the reaction cyclo[C(CH2CH3)(O)CCCHCH]* → CH3CH2C(C)(O)CHCHC* on Rh(211)
functional: rev-vdW-DF2
breaking C–C bond length in the transition state: 1.83 Å
modulus of the imaginary harmonic frequency of the transition structure on a rigid slab: 128 cm-1
Q_ads^TS (Bader, net): -1.04 e
ZPE correction to Ea,fwd: -0.08 eV

B2 RuAl in Pm-3m, Re on Al's site
functional: DFT-PBEsol
remark: not checked against measurements
isotropic elastic dipole (positive for lattice expansion): 2.9 eV

In-doped wurtzite AlN with In on 8.33% of cation sites, (0001) film, biaxial strain ε = +3%, one quasi-random cation arrangement in an Al44In4N48 cell
functional: DFT (LDA)
remark: the same calculation in r2SCAN+rVV10 missed its lab check
high-frequency dielectric constant perpendicular to the c axis: 4.77
ε∞ parallel to c: 4.93

gaseous AlH2Et, name: ethyldihydridoaluminium
functional: r2SCAN-D4//ωB97X-D3(BJ)
IE_ad: 8.66 eV

amorphous GaZnO_x (Ga/Zn = 1/1), O atom (bonded to 2 Ga and 1 Zn; 3.38 Å from the defect) at interstitial H (charge -1; as H on metal; nearest metals Zn at 1.7 Å, Zn at 1.9 Å, Ga at 2.4 Å, Ga at 3.2 Å and Zn at 3.3 Å)
functional: DFT-r2SCAN
remark: not checked against measurements; a learned potential made the glass; usually not the lowest form at this charge; without the cell's charged background, about 0.2 eV higher per unit of positive charge; with the core hole its sign may differ
O 1s binding energy shift without final-state effects, relative to the O average in the defect-free film: 0.02 eV
O 1s binding energy shift without final-state effects, relative to the same atom in the absence of the defect: 0.01 eV

α-cristobalite SiO2(101) surface with 4.9 single silanol groups per nm², Mo atom (in C3H7Cl3MoO; bonded to O and 3 Cl, and to 2 O of the surface) of the adsorbed product of the step O-MoCl4* + iPrOH → O-MoCl3(OiPr)* + HCl (earlier: MoCl5 binds at O-H and loses Cl as HCl), surface concentration Γ = 0.61 nm⁻²
functional: r2SCAN ΔSCF on r2SCAN+rVV10 geometries
remark: not checked against measurements; the product may have lower forms; about the mean of a spin-split line; functionals disagree widely; less sure for a transition metal in a compound
core-level Mo 3d5/2 binding-energy shift (relative to Mo bonded to 6 C in gaseous hexacarbonylmolybdenum): 3.23 eV
initial-state part of the Mo 3d5/2 shift (relative to Mo bonded to 6 C in gaseous hexacarbonylmolybdenum): 3.82 eV
final-state (screening) part of the Mo 3d5/2 shift (relative to Mo bonded to 6 C in gaseous hexacarbonylmolybdenum): -0.59 eV

reaction Ru(chd)(CO)3* → Ru(cyclo[CH2CHCHCHCHCH])(CO)3* + H* on Ru(0001) precovered with 7.5 NH per nm², 1.59 nm² cell, chd: 1,3-cyclohexadiene
functional: RPBE//rev-vdW-DF2
remark: a lower path, on which other bonds change too, may exist; the reactant is unbound in this method, so this means little
barrier height from the adsorbed reactant to the transition state: 2.28 eV

V_O near the a-SiO2/a-InGaZnO4 interface, model 2, 5.4 Å into the amorphous SiO2 from interface 1, total charge 0, reaction: Si-Si + H2S → Si-SH + H-Si
functional: DFT-r2SCAN
remark: one path at one site in one model; an end point may not be fully relaxed; more than one step, with one saddle converged; the path dips below its start; only H's modes are counted; not checked against measurements
zero-point energy correction to the forward activation energy, with hydrogen: -0.068 eV
ΔE_ZPE‡ (forward, D): -0.048 eV
change in reverse barrier height due to zero-point energy, H case: -0.096 eV
ΔZPE‡_rev (D): -0.068 eV
ZPE correction to ΔE_rxn with ordinary hydrogen (protium): 0.028 eV
ZPE correction to the reaction energy (D): 0.020 eV

otherwise H-covered Si(001)-2×1, with its top layer of Ge, band of the antisymmetric stretch of H bonded to B and Ge (mixed with the symmetric stretch of H bonded to B and Ge; one mode per cell) at the reacting site after the step B2H6(g) → BH3* + BH3(g) (at the two atoms of one dimer (bare Ge and bare Ge)), A_cell = 2.4 nm²
functional: r2SCAN+rVV10
remark: the product may have lower forms
contrib. of named motion to band: 65 %

loss of NH2 from TiCl(NH2) to give TiCl in the gas phase
functional: ωB97M-V//ωB97X-D3(BJ)
remark: not checked against measurements
dissociation energy at 0 K: 4.03 eV

HfO2 in #29, vacancy on the Hf sublattice, net spin moment: 0 μB for charge -2, 1 μB for charge -3, metastable defect configuration for charge -2
functional: DFT-HSE06
remark: a lower electronic state was found; one charge is never the lowest (negative U); the carrier changes its orbital on the way; one vibration describes it poorly; such barriers missed their lab check, and real ones can be far lower
classical hole trapping barrier from configuration-coordinate potential energy curves, defect charge -3 before capture: 0.15 eV

aqueous complexation of [Zr(OH)2(H2O)6]²⁺ by C6H8O7 yielding [Zr(C6H6O7)(H2O)5]²⁺ + 3 H2O, ligand, in any protonation state: citrate
functional: PBE0-D3(BJ)/SMD//B3LYP-D4 with 12 explicit outer waters
remark: not checked against measurements, and ωB97M-V/SMD's mean absolute error on binding constants is 1.8 log units
logarithm of the equilibrium constant (log_10 K) at 25 °C: 9.7

GaN, Rh interstitial, net spin moment: 1 μB for charge 0, 0 μB for charge -1, metastable defect configuration for charge 0
functional: DFT-r2SCAN
remark: this method missed its lab check
acceptor ionization energy (0/-1): 1.96 eV
E_CBM - E(0/-1): 0.40 eV

scandium- and tungsten-doped TiO2 anatase (2 Sc and 1 W in place of titanium in 16 formula units), lowest in energy of the arrangements tried, relaxed to σij = 0, P-4m2 space group
functional: r2SCAN+rVV10
remark: not checked against measurements; functionals give different space groups
average Ti bond length: 1.947 Å
shortest Ti–X bond (X = any bonded atom): 1.902 Å
Ti-site ECoN: 5.9
maximum Ti displacement from the ideal position: 0.13 Å
average Sc bond length: 2.056 Å
shortest Sc–X bond (X = any bonded atom): 2.018 Å

Ruddlesden-Popper Sr4Ti3O10, (001) film at -2% biaxial strain, space group Cmce
functional: DD-PBE0 on r2SCAN+rVV10 geometries
remark: not checked against measurements
calculated electronic band gap: 3.65 eV

Zn+Zr co-substituted AlN in the zinc blende structure (cation site fractions: Zn 8.33%, Zr 8.33%), σ = 0, single SQS configuration, Al40Zn4Zr4N48
functional: r2SCAN+rVV10
effective coordination of N atoms: 3.9
average bond length of N: 1.913 Å

hydroxylated m-ZrO2(-111) with 4.5 bridging OH/nm², reaction C4H12NOSi* + H2O → C4H13NOSi + OH* at a full inhibitor layer of bis(dimethylamino)dimethylsilane (bound by SiMe2(NMe2)2 + H* → SiC4H12N* + C2H7N; 2.3 per nm²), lateral cell area 1.33 nm², under 10 Pa of gas
functional: transition-state theory on optB88-vdW//r2SCAN+rVV10
remark: r2SCAN+rVV10 missed its lab check on layers' densities and losses; a higher saddle may lie on the way
Arrhenius activation energy for reaction from the adsorbed state (250 °C): 1.41 eV
lg(k/s⁻¹) for the reaction starting from the adsorbed state, 250 °C: -0.9
log kb (base 10, backward reaction, s⁻¹) at 250 °C: 2.8
log10 of the fraction of impinging molecules that react at 250 °C: -9.3

O on N's site in a stack of amorphous HfO2 between TaN(001) electrodes with 4.8 more O per nm², N = 8.0×10¹³ cm⁻², 0.9 Å from the electrode's outermost plane at interface 1, site with 1 Hf and 5 Ta bonds
functional: LAK
remark: one site in one model
net atomic charge of O from Bader analysis: -1.36 e

TaSi2 in P6222, free-standing 0.48 nm diameter [2-1-10] nanowire, 6 atoms per repeat, as Ta2Si4, 300 K, current along the wire
functional: RPBE on rescaled r2SCAN geometries
remark: not checked against measurements; partly reconstructed from the ideal cut
G_ball (ΔEF = -0.2 eV): 0.998 G₀
G_ball (ΔEF = -0.1 eV): 0.955 G₀
G_ball (ΔEF = +0.1 eV): 2.09 G₀
G_ball (ΔEF = +0.2 eV): 3.36 G₀

appearance of Au⁺ from gas-phase AuCl under electron impact (co-products: Cl + 2 e⁻)
functional: r2SCAN-D4//ωB97X-D3(BJ)
remark: not checked against measurements
thermochemical threshold Eth(0 K): 12.65 eV

amorphous In-Ga oxide (In:Ga = 2:1), In atom (bonded to 5 O; 3.28 Å from the defect) at an O vacancy (charge +2; the missing O was bonded to 1 In and 2 Ga; nearest metals Ga at 2.1 Å, In at 2.4 Å, Ga at 2.6 Å, In at 3.3 Å and In at 3.3 Å)
functional: HSE06 on r2SCAN geometries
remark: such values missed their lab check, which had only other elements; a learned potential made the glass
¹¹⁵In quadrupolar coupling constant C_Q: 236 MHz

amorphous In-Ga-Zn-O (In:Ga:Zn = 2:1:2), In atom (neighbours O at 2.09, 2.17, 2.18, 2.19, 2.23 and 2.25 Å; nearest metal Zn at 3.02 Å; 5.12 Å from the defect) at an O vacancy (charge +1; the missing O was bonded to 2 Ga and 1 Zn; nearest metals Ga at 1.6 Å, Zn at 2.2 Å, Ga at 2.7 Å, Zn at 2.9 Å and Ga at 3.4 Å)
functional: HSE06 on r2SCAN geometries
remark: not checked against measurements; a learned potential made the glass; this method's Ga and In couplings were 30 to 70% too small in two measured radicals; the isotropic part lacks core polarization; this form is never the stable one in HSE06
Fermi contact term for ¹¹⁵In: 32.8 MHz
smallest-magnitude eigenvalue of the In-115 hyperfine matrix: 31.6 MHz
principal value of A(¹¹⁵In) with the second-largest magnitude: 31.7 MHz
largest-magnitude eigenvalue of the In-115 hyperfine matrix: 35.1 MHz

B at the Σ11 (113)[1-10] symmetric tilt grain boundary in fcc Ir, 1.17 solute atoms per nm²
functional: RPBE
remark: the same calculation in r2SCAN missed its lab check
E_seg at the most stable site (reference: most stable site in bulk Ir, negative = bound): -1.04 eV

isolated Cu atom on suspended defect-free single-layer h-BN, strained 4% biaxially in tension
functional: r2SCAN+rVV10
remark: not checked against measurements
Eb for penetration through the sheet, from the landing site: 5.10 eV